Calculated properties

formula & space group & method & result \\
\hline
Sn$_{4}$Pb$_{4}$S$_{2}$TeSe$_{5}$ & Pm & r2SCAN meta-GGA & mean separation ⟨d⟩ between selenium and its 6 closest neighbors 3.065 Å; mean separation ⟨d⟩ between tellurium and its 6 closest neighbors 3.176 Å \\
Hf$_{2}$TeSe & Pc & r2SCAN meta-GGA & mean separation ⟨d⟩ between selenium and its 6 closest neighbors 2.789 Å; mean separation ⟨d⟩ between tellurium and its 6 closest neighbors 2.821 Å \\
Zr$_{5}$SeS$_{3}$ & Cm & r2SCAN meta-GGA & mean separation ⟨d⟩ between selenium and its 6 closest neighbors 2.794 Å; mean separation ⟨d⟩ between sulfur and its 6 closest neighbors 2.679 Å \\
Ca2Pd2TeSeO12 & C2 & HSE06 hybrid DFT & mean separation ⟨d⟩ between selenium and its 6 closest neighbors 1.796 Å; mean separation ⟨d⟩ between tellurium and its 6 closest neighbors 1.921 Å \\
Hg4Tl8TeSeO2 & C2/m & DFT (PBEsol) & mean separation ⟨d⟩ between selenium and its 6 closest neighbors 3.005 Å; mean separation ⟨d⟩ between tellurium and its 6 closest neighbors 3.092 Å \\